Computed values

At the PBEsol level, the Ru solute atom at the (100) surface of Cu (Fm-3m) ((9 -1 1) vicinal without reconstruction, 11.4 Å wide terraces separated by steps running along [011], Ru–Ru spacing 7.6 Å parallel to the steps) (remark: not checked against measurements) shows a step binding energy (most stable step site vs. most stable terrace site, positive if the step is favored) of 0.48 eV, a change in step energy per unit length on moving Ru from the terrace to the step of -64 meV/Å, a base-10 logarithm of the occupation of the most favourable step site relative to the most favourable terrace site (dilute Boltzmann approximation, 25 °C) of 8.1, a base-10 logarithm of the occupation of the most favourable step site relative to the most favourable terrace site (dilute Boltzmann approximation, 200 °C) of 5.1 and a base-10 logarithm of the occupation of the most favourable step site relative to the most favourable terrace site (dilute Boltzmann approximation, 400 °C) of 3.6.